Calculated properties

We ran rev-vdW-DF2 on the band of the torsion of OH bonded to Si (one mode per cell) at the reacting site after the step O-HfCl3* + glycol → O-HfCl2(OCH2CH2OH)* + HCl (earlier: HfCl4 binds at O-H and loses Cl as HCl) on α-cristobalite SiO2(101) with 4.9 single silanols per nm² (1.6 nm² cell) (remark: such values missed their lab check in r2SCAN+rVV10; the product may have lower forms) and found that its vibrational frequency in the harmonic approximation is 836 1/cm.